Calculated properties

compound & space group & system & theory & remark & result \\
\hline
GaScN$_2$ & No. 166 & - & SevenNet-0 (machine-learned potential) & - & volume 11 Å³ per atom \\
Cu3Au-type Pt$_3$Ti & - & - & PET-OMat-S (machine-learned potential) & without LO-TO splitting & highest zone-center phonon frequency 168 cm⁻¹ \\
trimagnesium diphosphide & No. 164 & - & PET-OMat-S (machine-learned potential) & - & bulk modulus 62 GPa \\
CrVCl$_6$ & - & sheet, +0.75% in-plane biaxial strain & DFT-PBEsol & - & largest spin moment on one atom 2.867 μB; energy relative to the unstrained cell 0.364 meV/atom; mean in-plane stress, positive in tension 0.316 N/m \\